Calculated properties

Crystal  Space group  System  Functional  Result
Ir$_3$Rh$_5$ (1 1 0)  P4/mmm  3.8 Å thick  HSE06  density of states within about 0.2 eV of the Fermi level 1.145 states/eV per atom
W$_2$TiVO$_8$  Imm2  neutral O self-interstitial, 36 atoms per supercell  r²SCAN  largest shift of a host atom 0.720 Å
Ag$_2$HgSiSe$_3$Te (0 1 0)  Cm  12.5 Å thick  vdW-DF2  ionization potential 5.7 eV
MgSnAt$_4$  C2/m  2D sheet, N = 2 layers  LDA  cleavage energy 0.1 J/m²